Calculated properties

DFT-r2SCAN predicts that SrYCuS<sub>3</sub> in Cmcm, orthorhombic has a volume of 22 A^3/atom.
HISS predicts that La7In in Fm-3m (+3% uniaxial strain along [110]) has a volume of 37 A^3/atom.
PET-OMAD-S (machine-learned potential) gives ordered Si<sub>0.5</sub>Ge<sub>0.5</sub> in Fmmm, orthorhombic a volume of 22 A^3/atom.
DFT-HSE06 predicts that Sc4PtAg3 in P4/mmm has a volume of 20 A^3/atom.
MACE-MPA-0 (machine-learned potential) gives MgHg4STe4 in Imm2 (-3% uniaxial strain along [001]) a volume of 34 A^3/atom.
DFT-HSE06 predicts that ScPt<sub>2</sub>Ga in I4/mmm, tetragonal has a volume of 16 A^3/atom.
DFT-r2SCAN predicts that HfZrCdAg in P4mm has a volume of 21 A^3/atom.
DFT-r2SCAN predicts that LiMgAu<sub>2</sub> in Cmmm, orthorhombic has a volume of 16 A^3/atom.
DFT-HSE06 predicts that Al2B5N6P in R3m (-1.5% biaxial strain in the (0001) plane) has a volume of 8 A^3/atom.
LAK gives ordered Sc<sub>0.5</sub>In<sub>0.5</sub>N in P3m1, trigonal (at 4 GPa) a volume of 15 A^3/atom.
DFT-HSE06 gives Cr<sub>3</sub>Bi<sub>2</sub> in R-3m, rhombohedral a volume of 18 A^3/atom.
DFT-PBEsol gives gallium antimonate in F-43m, cubic a volume of 25 A^3/atom.